Task: estimate the r2SCAN ΔSCF result for P on Se's site next to interstitial H in 2H-WSe2 (P63/mmc) (2H polytype, at the measured lattice, charge 0, atom: W with 1 P at 2.38 Å and 5 Se at 2.52 to 2.54 Å, 2.4 Å from the defect) (remark: such values missed their lab check, which had only other elements).
Answer: core-level W 4f binding-energy shift (relative to the perfect crystal) -0.14 eV, initial-state part of the W 4f shift (relative to the perfect crystal) -0.17 eV and final-state (screening) part of the W 4f shift (relative to the perfect crystal) 0.03 eV

Task: estimate the PBEsol ΔSCF on r2SCAN geometries result for the Hᵢ–Hᵢ pair in tungstenite (tungsten disulfide) (#194) (2H polytype, at the measured lattice, charge 0, atom: W with 6 S at 2.38 to 2.41 Å, 4.7 Å from the defect) (remark: such values missed their lab check, which had only other elements).
Answer: core-level W 4f binding-energy shift (relative to the perfect crystal) -0.03 eV

Task: estimate the LAK ΔSCF on r2SCAN geometries result for a W atom (bonded to 2 O at 2.13 to 2.17 Å, 1 Cl at 2.44 Å and 7 W at 2.62 to 3.27 Å; bonded to the added Cl; in the electrode's outer plane that the polarization points towards) at Cl on O's site (1.5 Å into the orthorhombic Hf0.5Zr0.5O2 from the electrode's outer plane that the polarization points towards) in a stack of W(001)/orthorhombic Hf₀.₅Zr₀.₅O₂/W(001) stack with 6.0 extra O atoms per nm² (remark: atoms' shifts narrowly missed their lab check; one small model of the interface; the stack has a lower, rebuilt form; includes a wider rearrangement of the stack).
Answer: core-level W 4f binding-energy shift (relative to the same atom without the defect) -0.20 eV